Simulation summary

According to LAK on r2SCAN geometries, an O atom (bonded to 2 In, 1 Ga and 1 Zn; 3.29 Å from the defect) at interstitial H (charge -1; as H on metal; nearest metals In at 1.8 Å, In at 1.9 Å, Ga at 3.1 Å, Ga at 3.2 Å and Zn at 3.4 Å) in amorphous InGaZnO4 (remark: such values missed their lab check; a learned potential made the glass; usually not the lowest form at this charge; includes a lasting rearrangement of the glass) has a nuclear quadrupole coupling constant C_Q of ¹⁷O of 1.92 MHz.
At the r2SCAN+rVV10 in VASP level, SiMe3(OEt) adsorbed on amorphous SiO2 with 4.1 OH per nm² (undissociated, 0.69 molecules/nm²) (remark: this method missed its lab check; one small patch, and a learned potential made the glass; the surface is metastable, as it has a lower form) shows an adsorption energy E$_{ads}$ (negative = exothermic) of -1.03 eV.